{"compound": "ScMo3B4", "space_group": "Amm2, No. 38", "method": "r²SCAN", "absorption of a small sphere in water (400 to 700 nm) [μm²/μm³]": 13, "absorption of a small sphere in water (700 to 1350 nm) [μm²/μm³]": 4.0}